DFT results

| Compound | Symmetry | Case | Method | Remark | Result | expt. |
|---|---|---|---|---|---|---|
| La₂Ni₂SbP | P6̄m2 | Pt_Ni center (next to 3 Sb), substituted fraction x = 1/8 | PET-OMat-S (machine-learned potential) | - | substitution energy E_sub -0.59 eV | - |
| Cs₂InCl₅ | I4mm | - | DD-r²SCANH | - | theoretical largest eigenvalue gap in the neighborhood of the Fermi level 6.989 eV; theoretical E_LUMO − E_HOMO 6.989 eV | - |
| B20 OsSi | - | - | evGW0@PBEsol | - | median of the energy distribution of optical transitions 3.970 eV | - |
| Hf₅Ru₄Co(101) | P4/mmm | 12.5 Å thick | r2SCAN | - | average DOS within approximately ±0.2 eV of the Fermi level 0.433 states/eV per atom | - |
| Ge₂SnF₈ | - | neutral V_F center (site 1 of 3) in a sheet, 33-atom host supercell | r²SCAN+rVV10 | doubtful | IP 6.14 eV | - |
| Ge₃Si | P3m1 | Bi_Si center (site 1 of 4), substituted fraction x = 1/12 | r²SCAN+rVV10 | doubtful: it includes the strain energy of another functional's geometry | substitution energy E_sub 1.34 eV | - |
| InCdBr₃ | Pnma | Se_Br center (2-fold site), substituted fraction x = 1/24 | PBEsol | - | substitution energy E_sub 1.53 eV | - |
| Ag2Cu3F8 | C2/m | (110) surface, 5.1 Å film | r²SCAN+rVV10 | doubtful: it includes the strain energy of another functional's geometry | surface energy 0.39 J/m² | - |
| SrTaF₇ | P2₁/m | - | MS-PBEl | doubtful: it includes the strain energy of another functional's geometry | E_f -3.38 eV atom⁻¹ | - |
| Th₂N₂S(112̄0) | P3̄m1 | 4.0 Å thick | HSE06 | - | conduction band minimum below the vacuum level 2.04 eV | - |
| Li₂PbGeS₃Se(010) | Cm | 13.8 Å thick | HSE03 | - | conduction band minimum below the vacuum level 2.93 eV | - |
| Ni₄CuSn(110) | C2/m | 13.0 Å thick | vdW-DF | doubtful: it includes the strain energy of another functional's geometry | surface energy 1.87 J/m² | - |
| Cu₂Al₃ | P3̄m1 | Na_Al center (11-fold site), substituted fraction x = 1/27 | HSE06 | - | average DOS within approximately ±0.4 eV of the Fermi level 0.217 states/eV per atom | - |
| Al₄P₂AsSb | Amm2 | Se_As center, substituted fraction x = 1/6 | r2SCAN | - | theoretical largest eigenvalue gap in the neighborhood of the Fermi level 0.631 eV; theoretical E_LUMO − E_HOMO 0.000 eV | - |
| InAl₂NP₂ | I4̄m2 | - | HSE06 | - | theoretical largest eigenvalue gap in the neighborhood of the Fermi level 1.017 eV; theoretical E_LUMO − E_HOMO 1.017 eV | - |
| bridgmanite (MgSiO₃) | Pnma | Co_Mg center, substituted fraction x = 1/8 | MVS | doubtful | theoretical largest eigenvalue gap in the neighborhood of the Fermi level 2.170 eV | undoped MgSiO3 (enstatite, Pbca): band gap = 8.8 eV (300 K, normal-incidence specular reflectance) |